Calculations on Mg2HfO4 (space group #12) (-2.25% biaxial strain in (100), no Poisson relaxation) with DFT-HSE06 yield a calculated E_g (direct) of 5.714 eV.
With HISS, we obtain for W3Se2Te4 (space group #187) a calculated energy band gap of 0.59 eV.
With B3PW91, we obtain for KNaSnPbBr6 (space group R3) (remark: doubtful: it includes the strain energy of another functional's geometry) an alloy formation enthalpy from the R3 parent compounds KNaPb2Br6 and KNaSn2Br6 of 4.584 meV atom⁻¹.
Calculations on LaPdHgGa2 (space group I-4m2) with DFT (LDA) yield a N(E) within ~0.2 eV of E_F of 0.626 states/eV per atom.